| Compound | Space group | Case | Theory | Result |
|---|---|---|---|---|
| zincblende YN | - | temperature: 300 | Boltzmann equation in the hybrid HSE06 | mean lattice thermal conductivity in HSE06 at 300 K 72.3 W/(m K); lattice thermal conductivity in its worst direction at 300 K by the Boltzmann equation in HSE06 72.28 W/(m K); ratio of the best direction's lattice thermal conductivity to the worst's at 300 K by the Boltzmann equation in HSE06 1.00; mean width of the phonons, as a share of their frequency, at 300 K by the Boltzmann equation in HSE06 0.60 %; share of the lattice thermal conductivity that is tunnelling between modes at 300 K by the Boltzmann equation in HSE06 0.28 % |
| Ge4SiO4TeSe5 | C2 | - | DFT-r2SCAN | density 3.44 g/cm³; energy above competing phases 58 meV/atom; cohesive energy 4.17 eV/atom |